## a-In2O3, O atom (bonded to 4 In at 2.10 to 2.37 Å), defect-free quenched configuration #3
r2SCAN with semicore states results
remark: such values missed their lab check; a learned potential made the glass
quadrupole coupling C_Q of ¹⁷O: -2.95 MHz

## FSG dielectric (SiOF) with [F] = 7 at.% (Si36F8O68), reaction Si-O + HF → Si-F + H-O of one molecule with one Si-O bond, at one 1.62 Å bond picked for a low transition state, with the attacked Si bonded to 1 F and 3 O, and the leaving O to 2 Si at an angle of 122° to the bond, with the molecule beside it, before it reacts
r2SCAN+rVV10 results
remark: the glass is a bond-switching model
Bader charge of the attacked Si: 3.27 e
Bader charge of the leaving O: -1.62 e
Bader charge of the molecule's F: -0.81 e
Bader charge of the transferred H: 0.76 e

## aqueous [Hf(OH)2(H2O)6]²⁺ ion, dodecahedral geometry, singlet state
B3LYP-D4/C-PCM with no outer waters results
bond length from Hf to hydroxide: 2.015 Å
shortest bond length from Hf to water: 2.299 Å
longest bond length from Hf to water: 2.370 Å

## SiBrCl3* on Si-terminated C54-TiSi2(111)
RPBE//rev-vdW-DF2 results
remark: the same calculation in rev-vdW-DF2 missed its lab check
adsorption energy (negative if bound): 0.23 eV
formation energy (against HCl(g), SiH4(g), HBr(g) and H2(g)): -2.48 eV